Calculated properties

| Crystal | Symmetry | Case | Functional | Fraction of the scattering of heat-carrying phonons arising from four-phonon (4ph) processes in an HSE06 Boltzmann transport calculation at 300 K [%] | MFP below which phonons contribute 50% of κ_lat at 300 K (HSE06, BTE) [nm] |
|---|---|---|---|---|---|
| Ag₃CuMg₄Sb₄ | I4̄m2 | temperature: 300 | HSE | 17.9 | 9.0 |
| Ga₃Co₃O₈ | R3̄m | temperature: 300 | HSE | 3.1 | 192.3 |
| MgFeF4 | Cmmm | temperature: 300 | HSE | 11.1 | 11.9 |
| vanadium(II) oxide (VO) | Pmmn | temperature: 300 | HSE | 6.0 | 65.0 |